DFT results

crystal; space group; system; method; remark; result; experiment
hexagonal Sc₂TaNbN₄; P-6m2, No. 187; (11-20)-oriented surface, 7.7 Å thin film; PBE; -; workfunction 3.42 eV; -
θ-Al₂O₃; C2/m, No. 12; (001)-oriented surface, 16.5 Å thin film; r2SCAN; -; E_surf 1.73 J/m²; Al2O3 (phase not stated): mean surface energy 0.905 J/m² (polycrystal)
andalusite (Al₂SiO₅); -; Ge_Al (6-fold site), substitution level 1/8; SCAN; doubtful: the moment doesn't fit the electron count, so bands are partly filled on this k-mesh; "total spin moment per cell 0.500 μ_B; maximum atom-resolved spin moment 0.210 μ_B"; -
WTaS4; P-6m2; -; r2SCAN; -; electronic density of states near the Fermi level (within about 0.4 eV) 0.322 states/eV per atom; -